Calculated properties

Formula  Case  Method  Remark  Ionization energy from the bulk VBM at the surface with the higher vacuum level [eV]
t-Hf₀.₅Zr₀.₅O₂ (101) slab in vacuum (P42/nmc, 5 cation layers)  indexed on a 3.6 × 3.6 × 5.2 Å cell, Hf and Zr in alternate planes, with 3 NH3 taken up on each face per 45 Å² cell  one-shot HSE06 on r2SCAN+rVV10 orbitals and geometries  this method missed its lab check; it may have no barrier to the lower form; sensitive to the arrangement of H; only metastable; the k-mesh can miss a band edge  5.93